DFT results

| Compound | Symmetry | Functional | Theoretical band gap [eV] | experiment |
|---|---|---|---|---|
| CoGe2 (cobalt digermanide) | Fm-3m | HISS | 0.00 | CoGe2 (phase not stated): band gap 0 eV (metallic, no gap) |